The (101) surface of MnGaSn (I4/mmm) (ending in half a plane of Ga over half a plane of Mn, half a plane of Ga and Sn) was studied in r2SCAN, where its work function equals 4.35 eV.
O vacancy in CsOH·2H2O (Pca21) (site 4a at 0.2 0.19 0.69, in the growth that favours it most) was studied in r2SCAN with HSE06 band edges (remark: further charges may be stable), where its charge-state +2 formation energy (EF at the VB maximum) equals -5.49 eV and its charge-state 0 formation energy (EF at the VB maximum) equals 1.71 eV.